HSE06-D3(BJ)//r²SCAN+rVV10 run on Si(100)(2×1)-Cl, one Cl atop each dimer atom, etch step Cl(g) → Cl (on its neighbour Si), with the surface's C-Si (the named bond) parted (the first reaction of Cl• near the C-Si dimer bond of (*Si)2(*SiCl)CCl; C in place of the reacting Si atom), 1.18 nm² cell (remark: not checked against measurements; its electronic state is in doubt; without the halogen atom's spin-orbit coupling) finished: product energy with respect to the separated reactants = -2.30 eV
r²SCAN ΔSCF run on m-phase HfO2(010) film between TiN(001) contacts, N atom (bonded to 5 Ti at 2.06 to 2.15 Å; 2.5 Å from the defect's centre; 2.1 Å into the electrode from the electrode's outer plane) at Al on Ti's site (0.4 Å outside the electrode's outer plane) in a stack (remark: atoms' shifts narrowly missed their lab check; one small model of the interface; the stack has a lower, rebuilt form) finished: EB(N 1s, with defect) − EB(N 1s, same atom without defect) = -0.31 eV
r²SCAN+rVV10//rev-vdW-DF2 run on bond scission of adsorbed RhH(CO)4 that gives Rh(CO)4* and H* on rhodium (111) (remark: the same calculation in rev-vdW-DF2 missed its lab check; a bond is so stretched that an adsorbate may be little more than its pieces; it probably has a faster way to split; the slab's lower magnetic state isn't used) finished: energy barrier for the surface reaction from the adsorbed initial state = 0.05 eV
CCSD(T)//ωB97X-D3(BJ) run on gas-phase dissociative ionization e⁻ + SnH(OMe)3 → Sn(OMe)3 + H⁺ + 2 e⁻ (remark: not checked against measurements) finished: Eth (thermochemical, 0 K) = 16.66 eV
LAK ΔSCF on r²SCAN geometries run on a-GaZnO (Ga:Zn = 5:1), Zn atom (with a share of the trapped electrons; neighbours O at 1.95, 2.08 and 2.39 Å; nearest metal Ga at 2.36 Å; 2.25 Å from the defect) at interstitial H (charge -1; as a hydroxyl; nearest metals Zn at 2.2 Å, Ga at 2.6 Å, Ga at 2.7 Å, Ga at 2.8 Å and Ga at 2.9 Å) (remark: not checked against measurements; a learned potential made the glass; metals trap two of the electrons; includes a lasting rearrangement of the glass; without the cell's charged background, about 0.2 eV higher per unit of positive charge) finished: zinc 2p core-level binding energy minus its mean value in the film without defects = 0.26 eV
r²SCAN molecular dynamics run on clean monoclinic HfO2(-111) surface, one impact of a neutral 25 eV Ar atom, incident at 30° from the normal, on a line that passes 0.55 Å from Hf 1.2 Å below the top and 1.68 Å from O 0.6 Å below the top, slab at 0 K, depths below the host's highest atom, negative above it (remark: one trajectory, not a mean) finished: depth of the projectile at t = 1.2 fs = -2.73 angstrom, depth of the projectile at t = 7.1 fs = -2.16 angstrom, depth of the projectile at t = 13 fs = -1.60 angstrom, depth of the projectile at t = 18.9 fs = -1.04 angstrom, depth of the projectile at t = 24.9 fs = -0.52 angstrom, depth of the projectile at t = 30.2 fs = -0.24 angstrom
RPBE//r²SCAN+rVV10 run on (2×2) reconstruction of clean InP(111)A, reaction Si2H6(g) → SiH3* + SiH3* (dissociative adsorption; SiH3 goes to the In atom and SiH3 to the P atom) at two bonded surface atoms (bare In and bare P), 1.80 nm² cell (remark: not checked against measurements) finished: E_ads before reaction (negative = bound) = 0.23 eV, E_rxn (product vs. separated reactants) = 0.28 eV
DD-PBE0 on HSE06 geometries run on h-BN (P63/mmc), Si on B's site next to a vacancy of B, at the measured lattice, charge -1, spin 1/2, about C1 symmetry, nucleus: N with 3 B at 1.43 to 1.47 Å, 2.43 Å from the atom with the most spin finished: isotropic hyperfine parameter A_iso of ¹⁴N = 10.8 MHz, ¹⁴N anisotropic hyperfine constant b (A∥ = a + 2b) = 1.78 MHz, e²Qq/h (¹⁴N) = 0.13 MHz, N↑ − N↓ in the atom's Voronoi cell = 0.028 electrons
r²SCAN+rVV10 run on isolated slab with 5 metal-atom layers built from bulk non-polar Pbcn Hf0.5Zr0.5O2 in the (111) orientation, indexed on a 4.9 × 5.7 × 5.2 Å cell, Hf and Zr in alternate planes, with 2 × (O replaced by 2 F) on each face per 48 Å² cell (remark: not checked against measurements) finished: mean nearest-neighbor cation–anion distance in cation layer 1 from the face with higher E_vac = 2.050 angstrom, mean nearest-neighbor cation–anion distance in cation layer 2 from the face with higher E_vac = 2.089 angstrom, mean nearest-neighbor cation–anion distance in cation layer 3 from the face with higher E_vac = 2.088 angstrom, mean nearest-neighbor cation–anion distance in cation layer 4 from the face with higher E_vac = 2.089 angstrom, mean nearest-neighbor cation–anion distance in cation layer 5 from the face with higher E_vac = 2.050 angstrom
PBEsol on r²SCAN geometries run on TiB2 (P6/mmm), Rh on B's site, rich limits set by the pure elements or spontaneous vacancies, ignoring other compounds (remark: not checked against measurements; may not be converged with the cell's size) finished: solution energy of Rh under Ti-rich conditions, relative to bulk Rh = 4.31 eV, solution energy of Rh under B-rich conditions, relative to bulk Rh = 6.00 eV
r²SCAN+rVV10 run on clean Ru(0001) surface, band of the symmetric Ti-Cl stretch of Cl bonded to Ru and Ti (mixed with the Ru-Cl stretch of Cl bonded to Ru and Ti; one mode per cell) at the reacting site before the step TiCl3* → TiCl2* + Cl* (earlier: TiCl4 dissociates at its bond to Cl), 1.0 nm² cell (remark: such values missed their lab check in r2SCAN+rVV10) finished: band position (harmonic approximation) = 310 cm^-1
r2SCAN run on amorphous In-Ga-Zn oxide (In:Ga:Zn = 2:3:1), O atom (bonded to 1 In and 2 Ga at 1.87 to 2.26 Å), defect-free, quenched sample 3 (remark: such values missed their lab check; a learned potential made the glass; the sign means little, as η is near 1) finished: ¹⁷O quadrupole coupling constant (C_Q) = -3.13 MHz, quadrupole asymmetry parameter η = 0.94
PBEsol on r²SCAN geometries run on AlTi2N (P63/mmc), La_Ti center (remark: not checked against measurements) finished: solution energy of La relative to bulk La and bulk Ti = 3.63 eV
r2SCAN run on a-GaZnO (Ga:Zn = 2:1), Ga atom (bonded to 4 O; 3.48 Å from the defect) at interstitial H (charge -1; as a hydroxyl; nearest metals Ga at 2.4 Å, Ga at 2.4 Å, Ga at 2.7 Å, Zn at 2.8 Å and Ga at 3.1 Å) (remark: such values missed their lab check; a learned potential made the glass; metals trap two of the electrons; includes a lasting rearrangement of the glass) finished: C_Q (e²qQ/h) of ⁷¹Ga = 12.0 MHz, quadrupole asymmetry parameter η = 0.88
r²SCAN ΔSCF on r²SCAN+rVV10 geometries run on hydroxylated m-ZrO2(001) at a bridging OH coverage of 7.5 nm⁻², N atom (in C6H18N3Zr; bonded to 2 C and Zr; one of 2 alike) of the adsorbed product of the step O-H* + Zr(NMe2)4 → O-Zr(NMe2)3* + HNMe2, coverage 0.93 per nm² (remark: not checked against measurements; the product may have lower forms) finished: core-level shift (CLS) of N 1s relative to N with 2 C and one Zr as bonded neighbours in the isolated Zr(NMe2)4 molecule = -0.49 eV, N 1s initial-state CLS (vs. N bonded to 2 C and Zr in gas-phase TDMAZr) = 0.42 eV, core-hole screening contribution to the nitrogen 1s shift relative to N bonded to 2 C and Zr in gaseous Zr(NMe2)4 = -0.91 eV
transition-state theory on r²SCAN+rVV10 run on Ge(100)-(2×1) with one SH and one H on each dimer, all SH on the same side of the dimer row, etch step (*Ge)2(*GeH)Ge(SH) + H2O(g) + H2O(g) → (*Ge)2Ge(OH)(SH) + *GeH2 + H2O(g) (H2O breaking the Ge-Ge dimer bond, with a second H2O as the proton's relay), at a site where one Ge atom starts bonded to S at 2.26, Ge at 2.45, Ge at 2.46, Ge at 2.50 Å, 1.28 nm² cell (remark: this method missed its lab check on barriers) finished: log10 of the kinetic constant in s⁻¹ for the adsorbed molecule passing over the barrier at 25 °C = -12.0, log10 of the kinetic constant in s⁻¹ for the adsorbed molecule passing over the barrier at 250 °C = -1.8, log10 of the kinetic constant in s⁻¹ for the adsorbed molecule passing over the barrier at 600 °C = 3.6
HSE06 run on MgZn3Se4 (P-43m), As on Zn's site, an ordered alloy (remark: a charge may not be stable; the host's gap may be too narrow) finished: (2+/+) thermodynamic transition level above the valence band edge = 0.25 eV, (2+/+) thermodynamic transition level below the conduction band edge = 2.39 eV
r2SCAN run on amorphous HfO2 with one added Pd atom, mean over cells' lowest sites (remark: not checked against measurements; a learned potential made the glass) finished: (2+/+) thermodynamic transition level above the valence band edge = 1.55 eV, (+/0) thermodynamic transition level above the valence band edge = 1.82 eV
r²SCAN+rVV10 run on layered hexagonal GaN alloyed with Sr and Ge (4.17% and 4.17% of the cation sublattice, respectively), flat layers imposed, stress-free, one quasi-random Ga44Sr2Ge2N48 cell finished: effective CN of N = 3.5, mean bond distance of N to its bonded neighbours = 1.948 angstrom
rev-vdW-DF2//r²SCAN+rVV10 run on slab of GaN(0001) passivated with NH2 on ¾ of its uppermost Ga atoms and NH3 on the remaining ¼, at an added HF coverage of 3.8 per nm², removal of one surface atom as GaF3(g), 1.05 nm² cell (remark: not checked against measurements; an upper bound; the polar slab has an unscreened field) finished: minimum removal energy over the sites sampled, any ligands coming from the surface = 6.96 eV
rev-vdW-DF2 run on Rh(acac)3/RhAl(110) (Al/Rh-terminated), acac: acetylacetonate (remark: this method missed its lab check on binding energies) finished: harmonic free energy of adsorption at 10 Pa and 200 °C = 0.21 eV, harmonic free energy of adsorption at 10 Pa and 300 °C = 0.59 eV, harmonic free energy of adsorption at 10 Pa and 400 °C = 0.97 eV
r2SCAN run on Si0.5Ge0.5(100)-(2×1), with one H on each dimer atom, then modified (added O: 3.3 per nm²), recoil ejection of SiO2 from the surface, kick along the outward normal to the group SiO2 as a whole with ligands that it shared with its neighbours, which has 1 Si-Ge, 1 Si-O and 2 O-Si bonds to the surface and whose Si lies 2.69 Å below the highest atom, 1.22 nm² cell at 0 K (remark: not checked against measurements) finished: unrelaxed binding energy of SiO2 (cost of removal as a neutral unit, all atoms fixed) = 13.30 eV
r²SCAN with a full core hole run on a-InGaZnO (In:Ga:Zn = 1:2:1), O atom (neighbours Ga at 1.85 Å (which has 5 O), Ga at 1.87 Å (5 O), In at 2.11 Å (6 O)), defect-free, quenched sample 7, 1 eV broadening, energy scale calibrated to ZnO's measured peak (remark: not checked against measurements; a learned potential made the glass) finished: O K-edge absorption intensity at the top of peak 1 of 3 (as a cross section) = 0.98 Mb, cross section at the 2nd of 3 maxima in the O K-edge NEXAFS = 0.95 Mb, O K-edge XAS peak height (absolute cross section, 3rd of 3 peaks) = 0.70 Mb
PBE0-D3(BJ)//ωB97X-D3(BJ) run on reactant complex of the gas-phase ligand exchange Cu(dmap)2 + Al(CH3)2Cl → Cu(dmap)Cl + Al(dmap)(CH3)2, doublet; dmap: 1-dimethylamino-2-propoxide (remark: not checked against measurements) finished: H(298 K) − ΣH(free reactants, 298 K) = -189.6 kJ/mol